Relaxed structures from a DFT study of As on Al's site at the Al core of the 30° Shockley partial in AlAs (F-43m)

They can include metastable forms and reference structures, such as a clean host or a free molecule. Learned potentials proposed many of the starting structures, and made any amorphous part.

The defect in the dipole's cell (Al287As289, charge -2), relaxed in r2SCAN:
576
Lattice="21.4726 -19.6914 0.9582 20.3661 19.6914 -0.876 0 0 16.0645" pbc="T T T"
As 12.508 9.421 -0.364
Al 14.842 10.237 -0.25
Al 28.774 10.231 -0.322
As 17.215 6.142 -0.197
As 24.183 6.13 -0.165
Al 26.494 6.947 -0.223
Al 19.539 6.953 -0.163
As 19.513 9.412 -0.182
As 26.465 9.402 -0.234
Al 21.835 10.228 -0.177
As 14.865 12.705 -0.231
Al 17.202 13.513 -0.156
Al 24.158 13.507 -0.173
As 21.942 2.854 -0.077
Al 17.281 3.683 -0.128
Al 24.25 3.672 -0.097
As 21.839 12.686 -0.145
As 17.262 15.973 -0.074
As 24.184 15.963 -0.093
Al 15.233 0.406 0.026
Al 22.067 0.397 0.047
Al 19.598 16.805 -0.047
As 12.992 -0.47 0.094
As 26.552 -0.448 0.101
Al 13.011 -2.934 0.258
Al 26.865 -2.884 0.252
As 29.33 -6.959 0.404
Al 10.749 -6.313 0.44
As 31.662 -3.595 0.406
Al 31.654 -6.076 0.498
As 10.776 -3.907 0.45
As 8.405 -7.022 0.592
Al 6.126 -2.884 0.738
Al 34.018 -2.818 0.822
As 6.197 -0.425 0.974
As 41.239 -0.422 1.049
Al 3.948 0.425 0.987
Al 38.953 0.414 1.104
As 34.18 -0.369 1.191
As 4.245 2.878 1.221
Al 6.62 3.645 1.325
As 6.662 6.12 1.401
Al 34.532 3.749 1.457
As 34.579 6.193 1.494
As 32.232 2.985 1.614
Al 9.004 6.923 1.571
Al 29.964 6.953 1.613
As 29.946 9.405 1.649
Al 11.341 10.265 1.623
As 11.444 2.805 1.679
As 13.706 6.137 1.718
As 9.621 -0.638 1.821
Al 13.762 3.67 1.794
Al 27.709 3.674 1.846
As 27.658 6.132 1.775
Al 16.034 6.956 1.797
Al 23.025 6.951 1.843
As 16.018 9.419 1.769
As 22.995 9.408 1.826
Al 18.347 10.231 1.823
Al 25.311 10.225 1.783
As 25.308 12.677 1.816
As 18.463 2.864 1.901
As 25.402 2.855 1.926
Al 20.775 3.678 1.92
As 20.709 6.136 1.853
As 18.36 12.691 1.853
Al 20.686 13.51 1.871
Al 23.053 16.806 1.935
As 30.021 -0.436 1.997
Al 11.814 0.379 2.047
As 20.731 15.969 1.951
As 16.35 -0.423 2.065
As 23.191 -0.431 2.094
Al 18.631 0.409 2.051
Al 25.477 0.399 2.096
As 18.757 -16.815 2.189
Al 21.077 -15.985 2.163
As 21.143 -13.524 2.241
As 21.062 -3.699 2.191
Al 16.446 -2.88 2.192
Al 23.375 -2.884 2.207
Al 16.524 -12.693 2.291
Al 23.47 -12.709 2.261
As 16.525 -10.24 2.319
As 23.487 -10.248 2.288
Al 18.838 -9.424 2.279
Al 25.819 -9.442 2.345
As 18.812 -6.969 2.264
As 25.801 -6.981 2.314
Al 14.188 -6.184 2.321
Al 21.126 -6.154 2.256
As 14.161 -3.731 2.268
As 28.075 -3.698 2.299
Al 30.396 -2.832 2.348
Al 32.173 0.641 2.304
Al 11.903 -9.497 2.425
As 11.904 -7.066 2.44
Al 28.128 -6.154 2.387
Al 9.598 -3.04 2.416
As 30.494 -10.284 2.484
As 32.83 -6.945 2.532
Al 7.254 -6.193 2.619
Al 35.173 -6.155 2.73
As 7.266 -3.748 2.697
As 35.228 -3.692 2.806
Al 37.584 -2.884 2.901
As 2.788 -0.422 2.958
Al 7.569 0.317 2.964
Al 0.521 0.423 3.008
As 37.801 -0.427 3.092
Al 35.501 0.376 3.179
As 7.841 2.78 3.317
As 35.663 2.856 3.416
Al 33.429 6.998 3.524
Al 10.203 3.572 3.639
As 10.186 6.068 3.601
As 31.102 6.245 3.642
Al 31.131 3.814 3.652
Al 12.508 6.939 3.705
As 12.51 9.42 3.653
Al 28.785 10.231 3.677
As 14.961 2.862 3.836
As 28.877 2.856 3.848
As 17.216 6.144 3.82
Al 26.502 6.958 3.788
As 19.515 9.413 3.834
As 26.473 9.411 3.779
Al 14.844 10.236 3.768
Al 21.837 10.23 3.838
As 14.865 12.702 3.789
Al 24.163 13.513 3.837
As 21.94 2.86 3.945
Al 17.278 3.683 3.89
Al 24.247 3.681 3.922
As 24.189 6.138 3.852
Al 19.539 6.955 3.854
As 21.844 12.688 3.868
Al 17.2 13.513 3.864
As 17.257 15.973 3.948
As 24.202 15.967 3.909
Al 15.161 0.406 4.04
Al 28.981 0.379 4.046
Al 19.591 16.806 3.973
As 12.893 -0.443 4.102
As 19.769 -0.417 4.086
As 26.675 -0.422 4.104
Al 22.061 0.403 4.089
As 22.222 -16.808 4.162
Al 17.6 -15.99 4.209
Al 24.563 -15.985 4.189
As 17.598 -3.695 4.214
As 24.564 -3.699 4.235
Al 19.9 -2.873 4.192
As 17.668 -13.527 4.284
As 24.631 -13.523 4.27
Al 19.985 -12.704 4.256
As 19.998 -10.243 4.286
Al 15.369 -9.425 4.339
Al 22.321 -9.427 4.292
As 15.348 -6.975 4.332
As 22.3 -6.968 4.273
Al 24.625 -6.157 4.306
Al 17.653 -6.149 4.274
Al 12.98 -2.902 4.256
Al 26.885 -2.872 4.278
Al 26.976 -12.733 4.358
As 13.065 -10.255 4.43
As 26.999 -10.259 4.365
As 29.34 -6.951 4.418
Al 10.734 -6.229 4.438
As 10.722 -3.799 4.431
As 31.696 -3.588 4.415
Al 29.331 -9.431 4.469
Al 31.668 -6.078 4.509
As 8.412 -7.014 4.597
Al 6.149 -2.866 4.742
Al 34.079 -2.853 4.825
As 6.245 -0.415 4.915
Al 32.277 0.652 4.896
Al 3.987 0.419 4.952
As 41.213 -0.421 5.084
Al 38.926 0.416 5.134
As 34.429 -0.442 5.231
As 4.262 2.874 5.222
Al 6.649 3.612 5.325
Al 34.571 3.761 5.448
As 6.673 6.101 5.405
As 34.597 6.206 5.511
As 32.285 2.997 5.625
Al 9.01 6.919 5.579
Al 11.342 10.267 5.639
As 9.456 -0.565 5.682
As 11.439 2.799 5.704
As 13.704 6.136 5.736
Al 29.947 7.024 5.667
As 29.937 9.463 5.684
Al 13.747 3.666 5.814
Al 27.712 3.689 5.841
As 27.659 6.149 5.791
Al 16.031 6.955 5.814
As 16.02 9.418 5.787
As 22.997 9.412 5.843
Al 18.349 10.23 5.839
Al 25.315 10.231 5.798
As 25.31 12.683 5.829
As 18.458 2.869 5.921
As 25.411 2.861 5.935
Al 20.772 3.683 5.94
As 20.709 6.141 5.87
Al 23.026 6.956 5.859
As 18.366 12.69 5.867
Al 20.692 13.512 5.884
Al 23.071 16.808 5.938
As 30.29 -0.351 6.042
As 20.745 15.97 5.96
As 16.308 -0.412 6.077
As 23.24 -0.419 6.107
Al 11.634 0.34 6.066
Al 18.597 0.412 6.069
Al 25.544 0.404 6.099
As 18.75 -16.812 6.199
Al 21.072 -15.982 6.176
As 21.072 -3.688 6.214
Al 16.421 -2.868 6.208
Al 23.388 -2.874 6.227
As 21.145 -13.52 6.255
Al 16.536 -12.679 6.307
Al 23.472 -12.701 6.277
As 16.533 -10.227 6.341
As 23.495 -10.238 6.302
Al 18.846 -9.414 6.299
As 18.819 -6.958 6.286
As 25.82 -6.962 6.327
Al 14.176 -6.151 6.337
Al 21.134 -6.145 6.276
As 14.13 -3.7 6.28
As 28.121 -3.665 6.313
Al 11.894 -9.442 6.444
Al 25.827 -9.428 6.358
As 11.882 -7.004 6.447
Al 28.15 -6.131 6.401
Al 9.552 -2.867 6.414
Al 30.45 -2.789 6.355
As 30.496 -10.285 6.498
As 32.832 -6.94 6.552
Al 7.256 -6.179 6.626
As 7.266 -3.74 6.708
Al 35.178 -6.161 6.755
As 35.233 -3.699 6.845
Al 37.586 -2.879 6.927
As 2.837 -0.42 6.945
Al 7.596 0.313 6.97
Al 0.57 0.423 7.002
As 37.8 -0.42 7.146
Al 35.516 0.444 7.24
As 7.829 2.787 7.348
As 35.681 2.901 7.436
Al 33.43 7.018 7.532
Al 10.188 3.579 7.646
Al 31.115 3.779 7.621
As 10.184 6.075 7.618
As 31.114 6.224 7.648
Al 12.506 6.945 7.721
As 12.51 9.427 7.673
Al 28.774 10.264 7.705
As 17.213 6.145 7.837
Al 26.5 6.959 7.808
As 26.471 9.414 7.798
Al 14.847 10.235 7.787
As 14.873 12.7 7.81
As 14.953 2.864 7.854
As 28.859 2.891 7.858
Al 17.268 3.685 7.907
Al 24.255 3.682 7.937
As 24.188 6.139 7.868
Al 19.536 6.957 7.87
As 19.515 9.416 7.852
Al 21.838 10.234 7.854
As 21.845 12.692 7.885
Al 17.21 13.511 7.879
Al 24.165 13.517 7.851
As 24.201 15.972 7.927
Al 29.082 0.447 8.028
As 21.944 2.861 7.959
As 17.277 15.97 7.96
Al 19.615 16.804 7.987
As 12.837 -0.424 8.113
As 19.757 -0.411 8.095
As 26.769 -0.403 8.099
Al 15.112 0.406 8.055
Al 22.063 0.404 8.09
As 22.239 -16.806 8.164
Al 17.625 -15.977 8.227
Al 24.577 -15.985 8.188
As 17.582 -3.683 8.229
As 24.59 -3.685 8.248
Al 19.89 -2.867 8.206
As 17.682 -13.515 8.299
As 24.639 -13.521 8.279
Al 19.998 -12.696 8.273
As 20.011 -10.236 8.301
Al 22.332 -9.419 8.308
As 15.335 -6.956 8.347
As 22.315 -6.96 8.288
Al 17.645 -6.139 8.29
Al 24.641 -6.145 8.321
Al 12.945 -2.875 8.278
Al 26.917 -2.856 8.291
Al 26.983 -12.731 8.356
As 27.003 -10.256 8.374
As 13.053 -10.225 8.445
Al 15.364 -9.409 8.354
As 29.342 -6.946 8.435
As 10.676 -3.74 8.429
As 31.688 -3.582 8.441
Al 29.334 -9.428 8.482
Al 10.714 -6.169 8.452
Al 31.669 -6.072 8.53
As 8.404 -6.989 8.616
Al 6.151 -2.868 8.749
Al 34.057 -2.838 8.843
As 6.248 -0.412 8.92
Al 3.99 0.421 8.965
As 41.302 -0.427 9.092
Al 39.028 0.418 9.122
As 34.296 -0.388 9.195
As 4.254 2.879 9.236
Al 6.63 3.647 9.324
As 6.667 6.126 9.418
Al 34.579 3.783 9.466
As 34.602 6.221 9.516
As 32.26 3.073 9.618
Al 9.009 6.926 9.593
As 11.431 2.81 9.719
Al 29.952 7.021 9.671
As 29.938 9.464 9.695
Al 11.342 10.277 9.658
Al 13.74 3.671 9.829
As 13.703 6.14 9.753
As 27.664 6.148 9.81
Al 16.03 6.956 9.832
As 16.02 9.42 9.807
Al 25.31 10.23 9.815
As 25.304 12.682 9.846
As 9.463 -0.546 9.902
As 18.449 2.864 9.935
As 25.42 2.861 9.949
Al 27.723 3.686 9.889
As 20.704 6.136 9.885
Al 23.021 6.953 9.875
As 22.994 9.41 9.859
Al 18.349 10.234 9.858
As 18.368 12.696 9.889
Al 20.695 13.516 9.904
Al 20.765 3.678 9.951
As 20.752 15.976 9.987
Al 23.082 16.812 9.962
As 16.26 -0.408 10.102
As 23.258 -0.418 10.095
As 30.182 -0.359 10.104
Al 11.632 0.361 10.114
Al 18.567 0.407 10.081
Al 25.567 0.403 10.085
As 18.79 -16.81 10.203
Al 21.102 -15.98 10.186
As 21.077 -3.687 10.218
Al 16.4 -2.863 10.226
Al 23.394 -2.873 10.234
Al 32.373 0.741 10.223
As 21.159 -13.518 10.27
Al 16.546 -12.673 10.318
Al 23.484 -12.701 10.29
As 16.538 -10.222 10.347
As 23.501 -10.238 10.318
Al 18.851 -9.412 10.31
As 18.823 -6.957 10.292
As 25.822 -6.961 10.344
Al 21.138 -6.144 10.286
As 14.101 -3.685 10.301
As 28.118 -3.662 10.339
Al 25.831 -9.427 10.37
Al 14.161 -6.138 10.357
Al 28.151 -6.128 10.421
Al 30.447 -2.793 10.396
As 30.497 -10.278 10.514
Al 11.884 -9.408 10.463
As 11.854 -6.956 10.474
Al 9.538 -2.862 10.454
As 32.83 -6.926 10.575
Al 7.248 -6.182 10.647
As 7.26 -3.746 10.723
Al 35.178 -6.151 10.765
As 35.236 -3.686 10.849
Al 37.601 -2.883 10.931
Al 7.538 0.38 10.941
As 2.877 -0.415 10.995
As 37.894 -0.433 11.099
Al 0.586 0.417 11.053
Al 35.628 0.417 11.137
As 7.8 2.83 11.355
As 35.727 2.878 11.41
Al 33.438 7.011 11.54
Al 10.171 3.581 11.649
Al 31.114 3.838 11.642
As 10.18 6.077 11.637
As 31.108 6.264 11.675
Al 12.504 6.941 11.736
As 12.51 9.424 11.687
Al 28.781 10.247 11.727
Al 26.499 6.962 11.822
As 26.47 9.416 11.813
Al 14.843 10.241 11.803
As 14.865 12.71 11.827
As 14.941 2.855 11.872
As 28.882 2.855 11.891
Al 17.264 3.675 11.925
Al 24.248 3.677 11.946
As 17.209 6.137 11.854
As 24.188 6.136 11.88
Al 19.533 6.951 11.887
As 19.514 9.412 11.867
Al 21.837 10.231 11.871
As 21.847 12.69 11.903
Al 17.203 13.517 11.899
Al 24.168 13.515 11.871
As 21.941 2.857 11.966
As 17.261 15.979 11.987
As 24.213 15.974 11.953
Al 19.6 16.809 12.007
As 19.772 -0.418 12.08
As 26.699 -0.414 12.12
Al 15.075 0.399 12.107
Al 22.071 0.4 12.078
As 22.236 -16.809 12.193
Al 17.654 -15.974 12.223
Al 24.575 -15.99 12.209
As 17.59 -3.692 12.227
Al 19.895 -2.873 12.21
As 12.764 -0.426 12.203
Al 29.015 0.372 12.175
As 17.69 -13.515 12.309
As 24.638 -13.525 12.3
Al 20.004 -12.697 12.285
As 20.009 -10.238 12.314
Al 22.33 -9.424 12.322
As 15.343 -6.968 12.346
As 22.307 -6.966 12.301
Al 24.632 -6.155 12.337
Al 17.65 -6.146 12.296
As 24.575 -3.696 12.262
Al 12.937 -2.876 12.319
Al 26.897 -2.864 12.318
Al 26.978 -12.72 12.372
As 13.062 -10.239 12.438
As 27.001 -10.249 12.391
Al 15.371 -9.418 12.362
Al 29.335 -9.422 12.498
As 29.342 -6.941 12.454
Al 10.693 -6.138 12.503
As 10.637 -3.674 12.513
As 31.668 -3.544 12.492
As 8.398 -6.998 12.639
Al 31.664 -6.046 12.553
As 32.446 0.636 12.732
Al 6.172 -2.892 12.771
Al 34.056 -2.837 12.848
As 6.367 -0.431 12.958
Al 4.069 0.412 13.011
As 41.235 -0.418 13.12
As 34.59 -0.403 13.167
Al 38.94 0.418 13.174
As 4.262 2.875 13.26
Al 6.618 3.677 13.342
Al 34.643 3.754 13.44
As 6.663 6.145 13.437
As 32.357 2.966 13.547
As 34.605 6.196 13.522
Al 9.007 6.933 13.61
As 11.391 2.78 13.745
Al 29.947 6.994 13.713
As 29.938 9.439 13.721
Al 11.342 10.275 13.67
Al 13.728 3.645 13.848
As 13.691 6.118 13.77
As 27.651 6.143 13.823
Al 16.023 6.944 13.847
As 16.015 9.411 13.819
Al 25.308 10.22 13.834
As 18.461 2.862 13.947
Al 27.701 3.684 13.882
As 20.707 6.134 13.9
Al 23.024 6.948 13.889
As 22.992 9.405 13.875
Al 18.345 10.227 13.872
As 18.365 12.689 13.901
As 25.298 12.672 13.869
Al 20.691 13.512 13.918
As 25.4 2.853 13.96
Al 20.775 3.676 13.965
As 20.746 15.972 13.997
Al 23.072 16.81 13.978
As 16.333 -0.425 14.079
As 23.21 -0.43 14.108
Al 18.619 0.406 14.076
Al 25.505 0.393 14.1
As 18.757 -16.81 14.236
Al 21.082 -15.989 14.211
As 21.065 -3.697 14.232
Al 16.43 -2.88 14.231
Al 23.38 -2.884 14.247
As 30.127 -0.352 14.234
As 21.146 -13.527 14.289
Al 16.545 -12.684 14.33
Al 23.473 -12.711 14.308
As 23.488 -10.251 14.335
Al 18.846 -9.42 14.325
As 18.816 -6.965 14.306
Al 21.13 -6.152 14.301
As 14.139 -3.723 14.295
Al 11.642 0.363 14.271
As 16.533 -10.234 14.36
Al 25.818 -9.445 14.39
As 25.8 -6.986 14.361
Al 14.18 -6.174 14.363
Al 28.124 -6.153 14.438
As 28.084 -3.702 14.352
Al 30.369 -2.733 14.433
As 30.496 -10.275 14.531
Al 11.894 -9.465 14.46
As 11.884 -7.026 14.451
As 32.827 -6.932 14.584
Al 9.547 -3.007 14.644
Al 7.244 -6.209 14.673
Al 35.167 -6.139 14.783
As 7.236 -3.769 14.769
As 35.211 -3.666 14.879
Al 37.572 -2.873 14.959
As 2.862 -0.416 14.988
Al 0.575 0.418 15.045
Al 7.365 0.41 15.073
As 37.746 -0.41 15.169
As 9.552 -0.616 15.31
Al 35.455 0.469 15.325
As 7.78 2.845 15.37
As 35.667 2.915 15.48
Al 31.101 3.596 15.646
As 31.121 6.088 15.648
Al 33.418 6.956 15.553
Al 10.168 3.589 15.686
As 10.174 6.079 15.654
Al 12.503 6.939 15.753
As 28.805 2.825 15.891
As 14.965 2.855 15.882
As 19.769 -0.421 16.11
Al 28.826 0.351 16.065
As 22.232 -16.811 16.21
Al 24.57 -15.991 16.232
As 17.594 -3.702 16.248
Al 19.897 -2.878 16.23
Al 17.621 -15.981 16.265
As 17.672 -13.521 16.333
As 24.633 -13.528 16.317
Al 19.99 -12.704 16.304
As 19.998 -10.246 16.332
Al 22.32 -9.434 16.339
As 22.293 -6.977 16.319
Al 17.647 -6.158 16.315
As 24.548 -3.716 16.281
Al 26.974 -12.731 16.402
As 26.995 -10.26 16.413
Al 15.36 -9.445 16.379
As 15.341 -6.99 16.366
Al 24.616 -6.17 16.353
As 13.051 -10.284 16.453
Al 29.328 -9.434 16.518
